{"compound": "Be2SeS", "space_group": "P-4m2", "method": "hybrid DFT (HSE06)", "lattice thermal conductivity in its best direction at 300 K by the Boltzmann equation in HSE06 [W/(m K)]": 92.94}
{"compound": "Zr7Sr2O16", "space_group": "R-3", "method": "DFT (r2SCAN)", "net moment [μB/atom]": 0.00}
{"compound": "Al16Pt3Sc4", "space_group": "P4/mmm", "method": "r2SCAN, for the best-conducting or the mean polarisation", "remark": "above a zero of ε1 at 0.60 eV that is too damped to count", "energy of the lowest plasmon for the best-conducting or the mean polarisation [eV]": 16.16}
{"compound": "Bi2Mn2Ba2O(10-14) surface", "space_group": "P63/mmc", "method": "r2SCAN+rVV10", "surface energy [J/m2]": 1.00}
{"compound": "AlNdGe", "space_group": "I41md", "method": "DFT (r2SCAN)", "energy of formation [eV/atom]": -0.78}
{"compound": "CuErO2", "space_group": "R-3m", "method": "hybrid DFT (HSE06)", "remark": "4f levels left out", "computed least direct gap [eV]": 4.05}
{"compound": "Sn2Ca3O7", "space_group": "Cmc21", "method": "AMSET without the carriers' screening of phonons (r2SCAN's bands fitted to HSE06's, with spin-orbit coupling)", "mobility of holes at 900 K by AMSET [cm²/(V s)]": 0.0, "peak power factor with holes at 900 K by AMSET [μW/(cm K²)]": 0.7, "Seebeck coefficient with 10¹⁹ holes per cm³ at 900 K by AMSET [μV/K]": 689, "peak figure of merit with holes at 900 K for an assumed lattice": 0.06, "mobility of holes at 900 K by AMSET along the second-best axis [cm²/(V s)]": 0.0, "rate at which polar phonons scatter holes in the pure crystal at 900 K [per ps]": 1218.3}
{"compound": "MoMg3O6(10-14) surface", "space_group": "R3", "method": "DFT (r2SCAN)", "remark": "may be polar", "surface energy [J/m2]": 1.18}
{"compound": "In2CuLiSe4", "space_group": "I-4", "method": "derived from AMSET without the carriers' screening of phonons (r2SCAN's bands fitted to HSE06's, with spin-orbit coupling), and from the phonons' Boltzmann equation (r2SCAN)", "peak figure of merit with holes at 900 K for the lattice scaled from 300 K": 0.682}
{"compound": "GePN3", "space_group": "Cc", "method": "DFT (r2SCAN)", "net moment [μB/atom]": 0.00}
{"compound": "K3AuSn4", "space_group": "Pmmn", "system": "(110) surface", "method": "r2SCAN+rVV10", "remark": "may be polar", "surface energy [J/m2]": 0.33}
{"compound": "Ta7S12", "space_group": "C2/m", "method": "r2SCAN+rVV10", "volume [Å³/atom]": 18.6}
{"compound": "BaGeO3 (barium germanate)", "space_group": "P-1", "method": "DFT (r2SCAN)", "volume [Å³/atom]": 17.3}
{"compound": "Ni2GeO4", "space_group": "Fd-3m", "method": "r2SCAN+U", "largest atomic moment [μB]": 1.70, "magnetisation [T]": 0.00, "lead of parallel spins over the best other order [meV per magnetic atom]": -3, "experimental value": "ordered moment 2.2 μB (spinel, for Ni, neutron diffraction)"}
{"compound": "Al3InP4", "space_group": "P-43m", "method": "DFT (r2SCAN)", "computed least direct gap [eV]": 2.05}
{"compound": "MAX-phase Ti2GeC", "system": "spin-orbit: if heavy", "method": "isotropic Eliashberg theory in r2SCAN", "superconducting temperature by isotropic Eliashberg theory [K]": 0.2, "experimental value": "superconducting temperature 9.8 K (electrical resistance)"}
{"compound": "PbCuAsO4", "space_group": "P-1", "method": "HSE06+D3", "net moment [μB/atom]": 0.00}
{"compound": "Nb7Cu3O19", "space_group": "P63/m", "method": "r2SCAN+rVV10", "volume [Å³/atom]": 11.6}
{"compound": "Cu4KSe3", "space_group": "P4/mmm", "method": "DFT (r2SCAN)", "net moment [μB/atom]": 0.00}
{"compound": "Ti3GeN2", "space_group": "P63/mmc", "method": "DFT (r2SCAN)", "volume [Å³/atom]": 11.6}
{"compound": "YbMg2Bi2", "space_group": "P-3m1", "system": "(10-11) surface", "method": "DFT (r2SCAN)", "ionization energy [eV]": 3.04}
{"compound": "Rh2La2Ge", "space_group": "C2/c", "method": "DFT-PBEsol", "resistivity at 300 K of a square wire 8 nm wide [μΩ cm]": 125.0}
{"compound": "MgAs2O6", "space_group": "P-31m", "method": "DFT (r2SCAN)", "density [g/cm³]": 5.01, "energy above competing phases [meV/atom]": -49, "cohesive energy [eV/atom]": 4.49}
{"compound": "Ga8Tb3", "space_group": "C2/m", "method": "DFT (r2SCAN)", "energy of formation [eV/atom]": -0.64}
{"compound": "GeSiS4", "space_group": "I-4", "method": "DFT (r2SCAN)", "bulk modulus [GPa]": 27}
{"compound": "CrHo3O6", "space_group": "R-3", "method": "hybrid DFT (HSE06)", "remark": "4f levels left out", "computed least direct gap [eV]": 5.07, "computed band gap with spin-orbit coupling [eV]": 4.82}
{"compound": "Sn2TlSe3(010) surface", "space_group": "Immm", "method": "r2SCAN+rVV10", "work function [eV]": 4.55}
{"compound": "Mg2BiAg3O6", "space_group": "R-3c", "method": "DFT (r2SCAN)", "volume [Å³/atom]": 13.5}
{"compound": "double perovskite FeSr2SbO6", "space_group": "P21/c", "system": "temperature: 300", "method": "Boltzmann equation in r2SCAN+U", "mean width of the phonons, as a share of their frequency, at 300 K by the Boltzmann equation in r2SCAN+U [%]": 3.04, "share of the lattice thermal conductivity that is tunnelling between modes at 300 K by the Boltzmann equation in r2SCAN+U [%]": 19.62}
{"compound": "Be2TeS", "space_group": "I-42d", "method": "DFT (r2SCAN)", "lattice thermal conductivity in its best direction at 300 K by the Boltzmann equation in r2SCAN [W/(m K)]": 34.63}
{"compound": "BiCdP", "space_group": "C2", "method": "r2SCAN+rVV10", "shear modulus [GPa]": 16, "Young's modulus [GPa]": 43}
{"compound": "α-lithium aluminum hexahydride", "method": "hybrid DFT (HSE06)", "computed band gap [eV]": 4.67}